crystal, system, functional, remark, result
clean TiN(100), "surface N atom (bonded to 5 Ti, and to Si of the adsorbate; 0.3 Å above the adsorbate-free surface's top heavy atom) beside intact adsorbed SiMeCl3, coverage 0.86 per nm²", RPBE ΔSCF on r2SCAN+rVV10 geometries, "its lab check passed, but had no case like this; at best metastable, as a reacted form is lower", "core-level N 1s binding energy (from the Fermi level, calibrated to one measured line) 397.56 eV; core-level N 1s binding-energy shift (relative to the substrate's own line) 0.35 eV"
"aminated monoclinic HfO2(001) (bridging NH2: 3.8 nm⁻², bridging OH: 3.8 nm⁻²)", "surface N atom (bonded to 2 H and Hf, and to O of the adsorbate; 0.6 Å above the adsorbate-free surface's top heavy atom) beside adsorbed atomic O, coverage 0.95 per nm²", r2SCAN ΔSCF on r2SCAN+rVV10 geometries, "its lab check passed, but had no case like this; the surface is metastable, as it has a lower form; at best metastable, as a reacted form is lower; a bond of the surface opens", "core-level N 1s binding energy (from the vacuum level of the adsorbate-free surface, calibrated to one measured line) 405.32 eV"
surface-hydroxylated (0001) α-Al2O3 (areal density of bridging OH = 15.3 nm⁻²), "N atom (in a molecule with no bond to the surface; bonded to 2 H and C; accepting an H bond from O, donating an H bond to O) of intact adsorbed BuNH2, coverage 0.73 per nm²", PBEsol ΔSCF on r2SCAN+rVV10 geometries, -, "core-level N 1s binding energy (from the vacuum level of the adsorbate-free surface, calibrated to one measured line) 403.88 eV"
clean AlN(10-10), "N atom (in C10H24N3W; bonded to 2 C and W, and to Al of the surface) of reacted W(NtBu)2(NMe2)2 (split into C10H24N3W (on Al and N) and C2H6N (on Al)), coverage 0.59 per nm²", HSE06 ΔSCF on r2SCAN+rVV10 geometries, "its lab check passed, but had no case like this; other products may be lower", "core-level N 1s binding energy (from the vacuum level of the adsorbate-free surface, calibrated to one measured line) 404.01 eV; core-level N 1s binding-energy shift (relative to the substrate's own line) 2.88 eV"
sandwich of non-crystalline SiO2 between TaN(001) slabs (oxygen content raised by 4.0 atoms per nm²), N atom (bonded to 5 Ta at 2.03 to 2.17 Å; 3.2 Å from the defect's centre; 2.7 Å into the electrode from the electrode's outer plane) at interstitial O (3.3 Å into the electrode from the electrode's outer plane) in a stack, PBEsol ΔSCF on r2SCAN geometries, atoms' shifts narrowly missed their lab check; one small model of the interface; includes a wider rearrangement of the stack, "core-level N 1s binding energy (from the Fermi level, calibrated to one measured line) 397.63 eV; core-level N 1s binding-energy shift (relative to the mean line inside the electrode without the defect) -0.69 eV; initial-state part of the N 1s shift (relative to the mean line inside the electrode without the defect) -0.83 eV; final-state (screening) part of the N 1s shift (relative to the mean line inside the electrode without the defect) 0.14 eV"
p(2×2) asymmetric-dimer reconstruction of clean Ge(100), "N atom (bonded to 3 Si, and to Ge of the surface) of intact adsorbed trisilylamine, coverage 0.78 per nm²", HSE06 ΔSCF on r2SCAN+rVV10 geometries, "its lab check passed, but had no case like this; at best metastable, as a reacted form is lower", "core-level N 1s binding energy (from the vacuum level of the adsorbate-free surface, calibrated to one measured line) 403.57 eV"
β-Si3N4(0001) slab terminated by 6.0 NH2 and 6.0 NH per square nanometer of surface, "surface N atom (bonded to H and Si, and to Sb of the adsorbate; accepting an H bond from N, donating an H bond to N; level with the adsorbate-free surface's top heavy atom) beside the adsorbed product of the step N-H* + Sb(OEt)3 → N-Sb(OEt)2* + EtOH, coverage 0.67 per nm²", PBEsol ΔSCF on r2SCAN+rVV10 geometries, "its lab check passed, but had no case like this; the product may have lower forms; less sure, as electrons probably drifted into a level that the hole pulls down", "core-level N 1s binding energy (from the vacuum level of the adsorbate-free surface, calibrated to one measured line) 401.36 eV; core-level N 1s binding-energy shift (relative to the substrate's own line) 0.81 eV"
"silanol-terminated SiO2 (α-cristobalite, (101) face) with 4.9 single ≡Si–OH sites per nm²", "N atom (in NH; bonded to H, and to O of the surface; accepting an H bond from O) of reacted atomic N (turned into NH (with H from the slab, on O)), coverage 0.61 per nm²", HSE06 ΔSCF on r2SCAN+rVV10 geometries, "its lab check passed, but had no case like this; other products may be lower; less sure, as electrons probably drifted into a level that the hole pulls down; about the mean of a spin-split line", "core-level N 1s binding energy (from the vacuum level of the adsorbate-free surface, calibrated to one measured line) 407.03 eV"
SiO2/4H-SiC(11-20) structure after nitridation, N atom (bonded to 1 H at 1.03 Å and 3 Si at 1.84 to 1.87 Å; bonded to the added H; 1.1 Å into the 4H-SiC from the interface) at interstitial H (charge +1; 1.9 Å into the 4H-SiC from the interface) in a stack, r2SCAN ΔSCF on HSE06 geometries, atoms' shifts narrowly missed their lab check; one small model of the interface, "core-level N 1s binding energy (from the valence band maximum of 4H-SiC, calibrated to one measured line) 398.76 eV"
distorted form of the adsorbate-free c-TaN(100) surface, "surface N atom (bonded to 5 Ta, and to Mo of the adsorbate; 0.6 Å below the adsorbate-free surface's top heavy atom) beside reacted MoOCl4 (split into Cl4Mo (on N and Ta) and O (on Ta)), coverage 0.65 per nm²", RPBE ΔSCF on r2SCAN+rVV10 geometries, "its lab check passed, but had no case like this; the thin slab distorts; the surface is metastable, as it has a lower form; the slab is probably too thin, so it may be 0.4 eV off; other products may be lower", "core-level N 1s binding energy (from the Fermi level, calibrated to one measured line) 398.13 eV; core-level N 1s binding-energy shift (relative to the substrate's own line) -0.32 eV"
"silicon (100) surface (2×1) whose dimers each carry one hydrogen atom and one NH2 group, with all the groups on the same side of the row", "surface N atom (bonded to 2 H, and to Si of the adsorbate; donating an H bond to N; 1.3 Å above the adsorbate-free surface's top heavy atom) beside reacted Si2H6 (split into H5NSi (with NH2 from the slab, with no bond to the surface) and SiH3 (on Si)), coverage 0.85 per nm²", PBEsol ΔSCF on r2SCAN+rVV10 geometries, "its lab check passed, but had no case like this; other products may be lower", "core-level N 1s binding energy (from the vacuum level of the adsorbate-free surface, calibrated to one measured line) 402.37 eV"
m-phase HfO2(001) on an amorphous SiO2 layer, added N atom (bonded to 1 Si at 1.67 Å and 2 Hf at 2.10 Å; 0.3 Å into the monoclinic HfO2 from the interface) at an O vacancy with added N (charge -1; 0.3 Å into the monoclinic HfO2 from the interface) in a stack, r2SCAN ΔSCF on HSE06 geometries, atoms' shifts narrowly missed their lab check; one small model of the interface, "core-level N 1s binding energy (from the valence band maximum of monoclinic HfO2, calibrated to one measured line) 393.25 eV"
bare anatase TiO2(101), "N atom (bonded to N and C) of intact adsorbed benzotriazole, coverage 0.86 per nm²", r2SCAN ΔSCF on r2SCAN+rVV10 geometries, "its lab check passed, but had no case like this", "core-level N 1s binding energy (from the vacuum level of the adsorbate-free surface, calibrated to one measured line) 405.00 eV"
(-111)-oriented monoclinic ZrO2 after surface hydroxylation (4.5 × 10¹⁴ OH/cm² in bridging sites), "N atom (in C4H12N2Zr; bonded to 2 C and Zr, and to Zr of the surface) of the adsorbed product of the step O-H* + O-Zr(NMe2)3* → (O)2Zr(NMe2)2* + HNMe2 (earlier: Zr(NMe2)4 binds at O-H and loses NMe2 as HNMe2), coverage 0.75 per nm²", PBEsol ΔSCF on r2SCAN+rVV10 geometries, "its lab check passed, but had no case like this; the product may have lower forms", "core-level N 1s binding energy (from the vacuum level of the adsorbate-free surface, calibrated to one measured line) 402.71 eV"
clean GaN(10-10), "surface N atom (bonded to 3 Ga, and to Al of the adsorbate; 0.1 Å above the adsorbate-free surface's top heavy atom) beside intact adsorbed AlMe2(OiPr), coverage 1.01 per nm²", PBEsol ΔSCF on r2SCAN+rVV10 geometries, "its lab check passed, but had no case like this; at best metastable, as a reacted form is lower", "core-level N 1s binding energy (from the vacuum level of the adsorbate-free surface, calibrated to one measured line) 402.16 eV; core-level N 1s binding-energy shift (relative to the substrate's own line) 0.08 eV"
bare Pt(111) surface, "N atom (in C2H6N; bonded to 2 C, and to 2 Pt of the surface) of the adsorbed product of the step Hf(NMe2)4 → Hf(NMe2)3* + NMe2*, coverage 0.94 per nm²", RPBE ΔSCF on r2SCAN+rVV10 geometries, "its lab check passed, but had no case like this; the program warned about the relaxation's electronic state; the product may have lower forms", "core-level N 1s binding energy (from the Fermi level, calibrated to one measured line) 398.64 eV"